r²SCAN predicts that MnCd₂SeTe₂ in Imm2, no. 44 has a maximum local spin moment of 4.298 μB. SevenNet-l3i5 (machine-learned potential) predicts that PtAgCuGa in Pmmm has a volume of 15.0 Å³ per atom. LDA gives WSSe in P6̄m2, no. 187 (remark: doubtful: it includes the strain energy of another functional's geometry) a formation energy from the elements of -0.81 eV per atom. PBEsol gives Ti₂SrB₂O₇ in R32, no. 155 (ε_[112̄0] = -1.5%, uniaxial) a volume of 15.6 Å³ per atom. HSE06 gives a sheet of SnHfSSe₃ (in-plane εxx = εyy = +1.5%) an ionisation energy of 6.38 eV. GFN1-xTB (tight binding) gives WNbS₃Se in P3m1, no. 156 (remark: doubtful: it relaxed to a cell whose proportions differ from the given one's by over 8%) a minimum optical phonon frequency ω_min at the Γ point (imaginary modes negative) of 12.64 cm^-1. SevenNet-l3i5 (machine-learned potential) gives a sheet of Ge₂NI (remark: without LO-TO splitting) a highest-frequency Γ mode without LO–TO splitting of 490 cm^-1. PBE predicts that TiCuRbN₂ in P4̄m2, no. 115 (ε_[100] = -1.5%, uniaxial) has a hole effective mass mh* harmonically averaged over directions of 1.378 m0. SevenNet-l3i5 (machine-learned potential) gives MoTaC₂ in P3̄m1, no. 164 a minimum optical phonon frequency ω_min at the Γ point (imaginary modes negative) of 76.86 cm^-1. PBE gives Sr2ZrRuO6 in P4/mmm a formation energy from the elements of -2.52 eV per atom. HSE06@PBE predicts that cesium silver indium chloride double perovskite has a computed VBM–CBM gap of 2.26 eV. PBEsol gives TaNbP2 in Pmm2 (-1% biaxial strain in the (001) plane) a longest P–neighbour distance in the first coordination sphere of 2.511 Å and a relative change in the (001) interplanar spacing of 0.974 %. LDA predicts that VMnNP in Cc, no. 9 (biaxially strained by -1.6% in the (001) plane) (remark: doubtful: the average over energy may be far from the value at the Fermi level itself, and can even change the other way) has an electronic density of states near the Fermi level (within about 0.4 eV) of 0.743 states/eV per atom. PBEsol gives ordered Sn₀.₃₇₅Si₀.₆₂₅ in P3m1, no. 156 an electronic density of states near the Fermi level (within about 0.2 eV) of 0.079 states/eV per atom. r²SCAN gives Mn₄O₃S₃ in R32, no. 155 (biaxially strained by +3% in the (0001) plane) a total magnetic moment per atom of 0.00 Bohr magnetons per atom. PBE+D3(BJ) gives Tl₂ScP₂As in P6̄m2, no. 187 a formation energy from the elements of 0.02 eV per atom.